Q: What does r²SCAN give for an O atom (bonded to 1 In and 4 Zn; 3.97 Å from the defect) at interstitial H (charge +1; as a hydroxyl; nearest metals Zn at 2.2 Å, Zn at 2.4 Å, Zn at 2.5 Å, Zn at 2.6 Å and Zn at 3.0 Å) in amorphous In-Zn mixed oxide with a molar In-to-Zn ratio of 1:5 (remark: not checked against measurements; a learned potential made the glass; includes a lasting rearrangement of the glass; without the cell's charged background, about 0.2 eV higher per unit of positive charge; with the core hole its sign may differ)?
A: The O 1s binding energy shift without final-state effects, relative to the O average in the defect-free film is -0.64 eV and the initial-state contribution to the O 1s binding energy shift, referenced to the same atom with no defect present is 0.04 eV.

Task: estimate the r²SCAN result for an O atom (bonded to 2 Ga and 1 Zn; to 2 Ga and 2 Zn without the defect; 2.90 Å from the defect) at an O vacancy (charge 0; the missing O was bonded to 2 Ga and 1 Zn; nearest metals Ga at 1.4 Å, Ga at 1.6 Å, Zn at 2.4 Å, Ga at 3.1 Å and Ga at 3.3 Å) in amorphous Ga-Zn mixed oxide with a molar Ga-to-Zn ratio of 2:1 (remark: not checked against measurements; a learned potential made the glass; with the core hole its sign may differ).
Answer: O 1s binding energy shift without final-state effects, relative to the O average in the defect-free film -0.19 eV and initial-state contribution to the O 1s binding energy shift, referenced to the same atom with no defect present -0.11 eV

Task: estimate the r²SCAN result for an O atom (bonded to 4 Zn; 2.71 Å from the defect) at an O vacancy with one H 2.4 Å away (charge -1; as H on metal; the missing O was bonded to 4 Zn; the metals nearest to the vacant site are Zn at 1.6 Å, Zn at 1.6 Å, Zn at 1.8 Å, Zn at 2.3 Å and Zn at 3.2 Å) in amorphous Ga-Zn mixed oxide with a molar Ga-to-Zn ratio of 1:5 (remark: not checked against measurements; a learned potential made the glass; the structure isn't a minimum in HSE06; it may ionize in a larger cell; metals trap two of the electrons, and in HSE06 such forms are almost never as stable as charge +1; without the cell's charged background, about 0.2 eV higher per unit of positive charge; with the core hole its sign may differ).
Answer: O 1s binding energy shift without final-state effects, relative to the O average in the defect-free film 0.01 eV and initial-state contribution to the O 1s binding energy shift, referenced to the same atom with no defect present -0.15 eV

Task: estimate the r²SCAN result for an O atom (bonded to 2 Ga and 1 Zn; 2.81 Å from the defect) at interstitial H (charge +1; as a hydroxyl; nearest metals Ga at 2.3 Å, Ga at 2.4 Å, Ga at 2.7 Å, Ga at 3.0 Å and Ga at 3.0 Å) in amorphous In-Ga-Zn-O (In:Ga:Zn = 1:4:1) (remark: not checked against measurements; a learned potential made the glass; without the cell's charged background, about 0.2 eV higher per unit of positive charge; with the core hole its sign may differ).
Answer: O 1s binding energy shift without final-state effects, relative to the O average in the defect-free film -0.16 eV and initial-state contribution to the O 1s binding energy shift, referenced to the same atom with no defect present 0.16 eV

Q: What does r²SCAN give for an O atom (bonded to 3 Ga; 2.86 Å from the defect) at an O vacancy with one H 3.0 Å away (charge -1; as H on metal; the missing O was bonded to 3 Ga; the metals nearest to the vacant site are Ga at 1.4 Å, Ga at 1.7 Å, Ga at 2.2 Å, Ga at 3.5 Å and Ga at 3.5 Å) in amorphous In-Ga mixed oxide with a molar In-to-Ga ratio of 1:5 (remark: not checked against measurements; a learned potential made the glass; metals trap two of the electrons, and in HSE06 such forms are almost never as stable as charge +1; includes a lasting rearrangement of the glass; without the cell's charged background, about 0.2 eV higher per unit of positive charge; with the core hole its sign may differ)?
A: The O 1s binding energy shift without final-state effects, relative to the O average in the defect-free film is -0.44 eV and the initial-state contribution to the O 1s binding energy shift, referenced to the same atom with no defect present is -0.17 eV.

Task: estimate the r²SCAN result for an O atom (bonded to 4 In; 2.76 Å from the defect) at an O vacancy holding two H (charge +2; as one H on metal and a hydroxyl; the missing O was bonded to 2 Ga and 1 Zn; nearest metals Ga at 1.8 Å, Zn at 1.9 Å, Ga at 2.8 Å, Ga at 3.2 Å and In at 3.5 Å) in amorphous In-Ga-Zn-O (In:Ga:Zn = 10:1:1) (remark: not checked against measurements; a learned potential made the glass; without the cell's charged background, about 0.2 eV higher per unit of positive charge; with the core hole its sign may differ).
Answer: O 1s binding energy shift without final-state effects, relative to the O average in the defect-free film 0.18 eV and initial-state contribution to the O 1s binding energy shift, referenced to the same atom with no defect present 0.10 eV

Q: What does r²SCAN give for an O atom (bonded to 1 In and 2 Ga; 3.91 Å from the defect) at interstitial H (charge -1; as a hydroxyl; nearest metals Ga at 2.4 Å, Zn at 2.4 Å, In at 2.5 Å, In at 2.8 Å and Ga at 3.3 Å) in a-InGaZnO₄ (cooling rate 3 K/ps) (remark: not checked against measurements; a learned potential made the glass; it may ionize in a larger cell; metals trap two of the electrons, and in HSE06 such forms are almost never as stable as charge +1; includes a lasting rearrangement of the glass; without the cell's charged background, about 0.2 eV higher per unit of positive charge; with the core hole its sign may differ)?
A: The O 1s binding energy shift without final-state effects, relative to the O average in the defect-free film is -0.07 eV and the initial-state contribution to the O 1s binding energy shift, referenced to the same atom with no defect present is 0.00 eV.

Task: estimate the r²SCAN result for an O atom (neighbours Ga at 1.83 Å (which has 3 O), Ga at 1.85 Å (4 O), Ga at 1.87 Å (5 O); 2.45 Å from the defect) at interstitial H (charge -1; as H on metal; nearest metals Ga at 1.6 Å, Ga at 2.3 Å, Ga at 2.5 Å, Ga at 2.7 Å and Ga at 3.0 Å) in amorphous In-Ga-Zn-O (In:Ga:Zn = 2:3:1) (remark: not checked against measurements; a learned potential made the glass; usually not the lowest form at this charge; without the cell's charged background, about 0.2 eV higher per unit of positive charge; with the core hole its sign may differ).
Answer: O 1s binding energy shift without final-state effects, relative to the O average in the defect-free film -0.39 eV and initial-state contribution to the O 1s binding energy shift, referenced to the same atom with no defect present -0.73 eV